The band of the symmetric C-H stretch of CH2 bonded to two C (mixed with the symmetric C-H stretch of CH2 bonded to C and Si; one mode per cell) at the reacting site after the step Si-H* + Si(nPr)Cl3 → Si-Si(nPr)Cl2* + HCl on H/Si(100)-(2×1) at 1 ML coverage (one H on each dimerized Si) (1.2 nm² per periodic cell) was studied in PBEsol (remark: not checked against measurements; the product may have lower forms), where its infrared intensity (per cell, field normal to the surface) equals 4.3 km/mol. The band of the O-H stretch of OH bonded to Hf and Si (one mode per cell) at the reacting site after the step Hf-O-H* + SiMe3(NMe2) → Hf-O-SiMe3* + HNMe2 (earlier: HfCl4 binds at O-H and loses Cl as HCl, then H2O replaces the grafted group's Cl with OH, releasing HCl (three times)) on (101) surface of α-cristobalite SiO2 with 4.9 Q³ silanols/nm² (1.6 nm² per periodic cell) was studied in PBEsol (remark: not checked against measurements; another conformer than in r2SCAN+rVV10; a dipole slope is far from the other methods'; the product may have lower forms), where its infrared intensity (per cell, field normal to the surface) equals 20 km/mol. The band of the bend of OH bonded to two Hf (the 4th highest in wavenumber of 6 such; one mode per cell) at the reacting site after the step O-H* + TaCl5 → O-TaCl4* + HCl on hydroxylated monoclinic HfO2(-111) with terminal and bridging OH densities of 2.3 and 2.3 nm⁻² respectively (1.3 nm² per periodic cell) was studied in PBEsol (remark: not checked against measurements; the product may have lower forms), where its infrared intensity (per cell, field normal to the surface) equals 0.8 km/mol. Within rev-vdW-DF2, the band of the rock of CH2 bonded to C and N (mixed with the rock of CH3 bonded to C; the lower in wavenumber of 2 such; 4 modes per cell) at the reacting site after the step Hf(NEtMe)4 → Hf(NEtMe)3* + NEtMe* on clean germanium (100) surface with p(2×2) dimer buckling (1.3 nm² per periodic cell) (remark: not checked against measurements; the product may have lower forms) is found to have an infrared intensity (per cell, field normal to the surface) of 0.6 km/mol. The band of the antisymmetric Si-O stretch of O bonded to C and Si (one mode per cell) at the reacting site after the step N-H* + SiPh(OMe)3 → N-SiPh(OMe)2* + MeOH on (0001) face of beta-Si3N4 carrying 6.0 NH2 sites and 6.0 NH sites per nm² (1.5 nm² per periodic cell) was studied in PBEsol (remark: not checked against measurements; the product may have lower forms; rough, from few k-points), where its infrared intensity (per cell, summed over both in-plane directions) equals 210 km/mol. The band of the skeletal bend at N bonded to two C and two Ru (mixed with the skeletal bend at Ru bonded to N and 9 Ru; the 3rd highest in wavenumber of 3 such; one mode per cell) at the reacting site before the step NMe2* → NMe* + CH3* (earlier: NMe2 is adsorbed alone) on clean Ru(0001) surface (1.0 nm² per periodic cell) was studied in r2SCAN+rVV10 (remark: not checked against measurements), where its infrared intensity (per cell, field normal to the surface) equals 0.2 km/mol. Within PBEsol, the band of the antisymmetric C-H stretch of CH2 bonded to C and N (2 modes per cell) at the reacting site before the step O-H* + O-SiH2(NEt2)* → (O)2SiH2* + HNEt2 (earlier: SiH2(NEt2)2 binds at O-H and loses NEt2 as HNEt2) on a-InGaZnO4 terminated by OH at an areal density of 6.9 nm⁻² (1.2 nm² per periodic cell) (remark: not checked against measurements; one small patch, and a learned potential made the glass) is found to have an infrared intensity (per cell, field normal to the surface) of 5.4 km/mol. Within PBEsol, the band of the Al-O stretch of OH bonded to two Al and Hf (one mode per cell) at the reacting site before the step O-HfCl3* + H2O → O-HfCl2(OH)* + HCl (earlier: HfCl4 binds at O-H and loses Cl as HCl) on hydroxylated α-Al2O3(0001), with 15.3 bridging OH per nm² (1.4 nm² cell) (remark: not checked against measurements; less sure, as it couples to atoms that were held) is found to have an infrared intensity (per cell, field normal to the surface) of 11 km/mol.